DFT results

When HfRuCoGa (F-43m) is calculated with DFT-LDA, the formation energy from the elements is -0.61 eV atom⁻¹.

When Ag3BiSe4 (P-43m) is calculated with SevenNet-l3i5 (machine-learned potential), the formation energy from the elements is -0.09 eV atom⁻¹.

When TiRu3Al2 (Cmmm) is calculated with PET-OMat-S (machine-learned potential), the formation energy from the elements is -0.71 eV atom⁻¹.

When Al5HfNi (P4/mmm, #123) is calculated with r2SCAN meta-GGA, the formation energy from the elements is -0.46 eV atom⁻¹.

When AlLaNiZn (R3m, #160) is calculated with HSE06 hybrid DFT, the formation energy from the elements is -0.46 eV atom⁻¹.

We ran HSE06 hybrid DFT on Ga3AlAs2Bi2 (P3m1) (remark: doubtful: it includes the strain energy of another functional's geometry) and found that its formation energy from the elements is -0.21 eV atom⁻¹.

We ran PET-OMAD-S+D3(BJ) (machine-learned potential) on ordered BeSe0.5S0.5 (Imma, #74) and found that its formation energy from the elements is -0.81 eV atom⁻¹.

We ran SOGGA on Al4FePd3 (P4/mmm, #123) and found that its formation energy from the elements is -0.77 eV atom⁻¹.

We ran r2SCAN+rVV10 on PdV (Pm-3m, #221) and found that its formation energy from the elements is -0.07 eV atom⁻¹.

We ran DFT-LDA on ordered Cd0.5Hg0.5S0.25Te0.75 (P3m1, #156) and found that its formation energy from the elements is -0.27 eV atom⁻¹.

When AuCa2Zn6 (P-3m1, #164) is calculated with DFT (PBEsol), the formation energy from the elements is -0.31 eV atom⁻¹.

When Ca2HP (P-3m1, #164) is calculated with DFT-LDA, the formation energy from the elements is -0.77 eV atom⁻¹.

When Zr2VS2Se4 (P3m1) is calculated with DFT-LDA, the formation energy from the elements is -1.18 eV atom⁻¹.

When Au2Mg6Pd (P-3m1, #164) is calculated with r2SCAN meta-GGA, the formation energy from the elements is -0.46 eV atom⁻¹.

When AsIn6P3Sb2 (P3m1, #156) is calculated with DFT (PBEsol), the formation energy from the elements is -0.12 eV atom⁻¹.

We ran HSE06 hybrid DFT on Al2As2GaSb (Imm2, #44) (remark: doubtful: it includes the strain energy of another functional's geometry) and found that its formation energy from the elements is -0.46 eV atom⁻¹.

We ran HSE06 hybrid DFT on CuNi2Zr (I4/mmm, #139) and found that its formation energy from the elements is -0.31 eV atom⁻¹.

We ran DFT (PBEsol) on Ca4Ag3AuSb4 (Imm2) and found that its formation energy from the elements is -0.72 eV atom⁻¹.

When BiS4Sb3Se2 (Cm, #8) is calculated with PET-OMat-S+D3(BJ) (machine-learned potential), the formation energy from the elements is -0.36 eV atom⁻¹.

We ran MACE-MPA-0 (machine-learned potential) on Au4HfMgZn2 (P4/mmm, #123) and found that its formation energy from the elements is -0.42 eV atom⁻¹.

We ran HSE06 hybrid DFT on Ba2CuMg (R3m, #160) (remark: doubtful: it includes the strain energy of another functional's geometry) and found that its formation energy from the elements is -0.01 eV atom⁻¹.

When ZrZnAl2 (P4/mmm) is calculated with SCAN+rVV10, the formation energy from the elements is -0.53 eV atom⁻¹.

We ran LAK on Cl2H2O2PbSr (Cm, #8) (remark: doubtful: it includes the strain energy of another functional's geometry) and found that its formation energy from the elements is -1.92 eV atom⁻¹.

When CdF6Ga (R-3, #148) is calculated with PET-MAD-S 1.6 (machine-learned potential), the formation energy from the elements is -2.30 eV atom⁻¹.